## lead dioxide (space group Pnnm, No. 58), F_O defect, site fraction 1/16
SevenNet-0 (machine-learned potential) results
substitution energy: -2.0 eV

## B2 BeCu, Si_Be defect, site fraction 1/16
DFT (LDA) results
density of electronic states g(E) within roughly 0.4 eV on either side of the Fermi level: 0.240 states/eV per atom

## Ta2VMo3 (space group P4/mmm), (101) surface, 11.9 Å film
r²SCAN+SOC results
workfunction: 3.8 eV

## AcNaTe2 (space group R-3m, No. 166), neutral V_Na defect, 28-atom cell, chemical potentials of the pure elements
SCAN+rVV10 results
remark: doubtful: it includes the strain energy of another functional's geometry
energy of formation: 3.2 eV

## AsPdRh (space group P-62m, No. 189)
DFT-PBEsol results
cell volume per atom: 15 Å^3/atom

## AgCl3Co (space group Cmc21, No. 36)
rVV10 results
remark: not the ground state
net spin moment: 0.6 μ_B/atom

## C2NTi6(100) surface (space group P42/mnm, No. 136), thickness t = 7.4 Å
hybrid DFT (HSE06) results
remark: doubtful: it includes the strain energy of another functional's geometry
specific surface energy: 2.9 J/m²

## potassium calcium bromide(10-11) surface (space group R-3, No. 148), thickness t = 12.5 Å
DFT-PBEsol results
specific surface energy: 0.2 J/m²

## BeAg2SnTe4 (space group I-42m), (100) surface, 15.1 Å film
DFT (r2SCAN) results
mean nearest-neighbour (NN) spacing: 2.604 angstrom
z_max − z_min of the slab's atomic positions: 15.14 angstrom
minimum distance between any two atoms: 2.461 angstrom

## Ti4C3S (space group P63/mmc)
hybrid DFT (HSE06) results
density of electronic states g(E) within roughly 0.4 eV on either side of the Fermi level: 0.210 states/eV per atom
VRH shear modulus G: 177.1 GPa
isotropic Young's modulus in the Voigt–Reuss–Hill (VRH) scheme: 422.9 GPa
elastic stiffness c11: 461.6 GPa
elastic stiffness c12: 102.6 GPa
elastic stiffness c13: 124.0 GPa

## Ir2TaTi (space group P4/mmm, No. 123), neutral Ir_Ti defect, 32-site supercell
hybrid DFT (HSE06) results
density of electronic states g(E) within roughly 0.4 eV on either side of the Fermi level: 0.389 states/eV per atom

## AlPt8(100) surface (space group I4/mmm, No. 139), thickness t = 4.1 Å
DFT (LDA) results
calculated energy band gap: 0.0 eV

## AuCl3Fr (space group I4/mmm, No. 139), Zn_Au defect (4-fold site), site fraction 1/8
DFT (r2SCAN) results
remark: doubtful
net magnetic moment of the simulation cell (spin only): 0.500 μ_B
highest spin moment of any atom: 0.092 μ_B

## strontium hafnate (space group Cmcm, No. 63), Na_Sr defect (8-fold site), site fraction 1/8
hybrid DFT (HSE06) results
calculated energy separation between the highest filled and lowest empty states: 0.000 eV

## Al3Ru5Ti2(110) surface (space group P2/m, No. 10), thickness t = 8.3 Å
hybrid DFT (HSE06) results
workfunction: 3.7 eV

## Al6CoNi (space group P-6m2, No. 187), Fe_Ni defect, site fraction 1/4
DFT (r2SCAN) results
substitution energy: -0.2 eV

## Ni2Al5, (001) film, about 10 Å thick
hybrid DFT (HSE06) results
calculated energy band gap: 0.0 eV

## Al3Ge2Hf3Pt (space group P31m, No. 157), neutral V_Hf defect, 27-site supercell
DFT (r2SCAN) results
average nearest-neighbor outward relaxation at the defect site: -0.015 angstrom
largest displacement of a host atom: 0.110 angstrom

## ZrTaC2 (space group P4/nmm), (100) surface, 8.0 Å film
r²SCAN+SOC results
density of electronic states g(E) within roughly 0.2 eV on either side of the Fermi level: 0.286 states/eV per atom

## InN3ScY(010) surface (space group Pmmn, No. 59), thickness t = 4.7 Å
hybrid DFT (HSE06) results
specific surface energy: 0.9 J/m²

## D019 trititanium aluminide(10-10) surface, thickness t = 19.7 Å
DFT (LDA) results
workfunction: 3.4 eV

## In2O6VZn (space group P1, No. 1)
DFT (r2SCAN) results
lattice parameter a: 5.213 angstrom
b-axis lattice constant: 5.319 angstrom
unit-cell parameter c: 5.567 angstrom

## Mg2C3 (space group Pnnm), (001) surface, 3.7 Å film
DFT (LDA) results
ionization potential (IP): 4.1 eV

## Ir7Zn (space group Fm-3m, No. 225), neutral Ir_Zn defect, 32-site supercell
DFT (r2SCAN) results
average nearest-neighbor outward relaxation at the defect site: -0.012 angstrom
largest displacement of a host atom: 0.012 angstrom

## La4CoCl5 (space group C2/m), (010) surface, 8.7 Å film
hybrid DFT (HSE06) results
calculated direct band gap: 0.605 eV

## PtSSe, I_Se defect (site 3 of 4) in a sheet, site fraction 1/12
hybrid DFT (HSE06) results
remark: doubtful
workfunction: 4.6 eV

## Ru5TaTi4(110) surface (space group P4/mmm, No. 123), thickness t = 4.3 Å
AM05 results
remark: doubtful: it includes the strain energy of another functional's geometry
specific surface energy: 2.7 J/m²

## CaRu4Y5(101) surface (space group P4/mmm, No. 123), thickness t = 10.0 Å
optB88-vdW results
workfunction: 3.5 eV

## CoNi2Pd(11-20) surface (space group P-6m2, No. 187), thickness t = 7.7 Å
DFT-PBEsol results
workfunction: 4.7 eV

## tungsten digermanide (space group I4/mmm, No. 139), Ag_W defect, site fraction 1/9
DFT (r2SCAN) results
substitution energy: 2.2 eV

## In2Ga2As3Sb (space group Pmm2)
DFT (r2SCAN) results
lattice parameter a: 4.248 angstrom
b-axis lattice constant: 8.464 angstrom
unit-cell parameter c: 6.018 angstrom

## CoCu(11-20) surface (space group R-3m, No. 166), thickness t = 5.0 Å
r²SCAN+rVV10 results
net spin moment: 1.0 μ_B/atom